Simulation summary

LDA on r²SCAN+rVV10 geometries gives a free-standing (010) film of 6 cation layers cut from polar orthorhombic (Pca21) HfO2 (polar axis c, with 2 × (O replaced by NH) on each face per 26 Å² cell) (remark: not checked against measurements; sensitive to the arrangement of H) a magnitude of the vacuum-level offset between the two faces of 0.01 eV.
LDA on r²SCAN+rVV10 geometries predicts that an unsupported (1̄11) nanosheet comprising 5 cationic layers of m-ZrO₂ (P21/c) (each face with 2 O exchanged for NH per 44 Å²) (remark: not checked against measurements; sensitive to the arrangement of H) has a magnitude of the vacuum-level offset between the two faces of 0.00 eV.